Calculated properties

single Hf atom adsorbed on Cu(110); transition-state theory on r²SCAN+rVV10 (remark: this method missed its lab check on barriers; the adatom is metastable, as it's lower once it enters or rearranges the surface; the adatom is partly embedded, or the surface buckles under it; the prefactor is assumed, and may be tenfold off; only a scale, as the barrier is under 3 kT); exchange rate per path with a surface atom at 25 °C 5.5e+11 s⁻¹; exchange rate per path with a surface atom at 100 °C 7.4e+11 s⁻¹; exchange rate per path with a surface atom at 250 °C 1e+12 s⁻¹; exchange rate per path with a surface atom at 400 °C 1.3e+12 s⁻¹
individual Cu adatom on Al(111) at +3% (tensile) in-plane biaxial strain; transition-state theory on PBEsol with r²SCAN+rVV10's prefactor (remark: not checked against measurements; the prefactor is assumed, and may be tenfold off; only a scale, as the barrier is under 3 kT); exchange rate per path with a surface atom at 400 °C 2.1e+11 s⁻¹
a single Ta adatom on Mo(100); transition-state theory on r²SCAN+rVV10 with PBEsol's prefactor (remark: this method missed its lab check on barriers; the slab's magnetism may be an artefact; the prefactor is assumed, and may be tenfold off); exchange rate per path with a surface atom at 25 °C 5.7e-14 s⁻¹; exchange rate per path with a surface atom at 100 °C 8.3e-09 s⁻¹; exchange rate per path with a surface atom at 250 °C 0.0064 s⁻¹; exchange rate per path with a surface atom at 400 °C 12 s⁻¹